Computed values

As5LaSi3 (space group R3m); r2SCAN+rVV10; theoretical band gap 0.00 eV
Ga3InO6 (space group Cm); HSE06; theoretical band gap 3.35 eV [measured: (In0.25Ga0.75)2O3 (alloy): band gap = 4.55 eV (PLD film)]
CoMn2S3 (space group P-4m2); r2SCAN+rVV10; theoretical band gap 0.99 eV
germanium ditelluride (space group Pa-3); vdW-DF3-opt2; theoretical band gap 0.00 eV [measured: GeTe2 (phase not stated): optical gap = 0.81 eV (film, annealed at 120 °C, partly crystallised, Tauc plot)]
Cl4Fe2O (space group C2/m); r2SCAN+U+rVV10; theoretical band gap 2.38 eV
CuGaVO5 (space group Pnma); r2SCANh; theoretical band gap 3.05 eV
FeCoGa (space group P-3m1); r2SCAN; theoretical band gap 0.00 eV
ThVO4 (space group P21/c); HSE06; theoretical band gap 2.65 eV
V2HF3 (space group Amm2); HSE06; theoretical band gap 3.79 eV
Ba2Sr2MnFeWSbO12 (space group P42); r2SCAN; theoretical band gap 0.60 eV
F23H6Li6MgO3V3 (space group R3); HSE06; theoretical band gap 5.89 eV
MgN6W3 (space group R3m); r2SCAN; theoretical band gap 1.59 eV
BaCrMnO6 (space group P6_3mc); r2SCAN+U; theoretical band gap 1.31 eV
BeNiO2 (space group P2/m); HSE06; theoretical band gap 3.69 eV
defect chalcopyrite zinc aluminum selenide; DD-r2SCANH with spin-orbit coupling; theoretical band gap 3.75 eV [measured: band gap = 3.5 eV (single crystal, 298 K)]
In13P11S3 (space group P3); HSE06; theoretical band gap 1.67 eV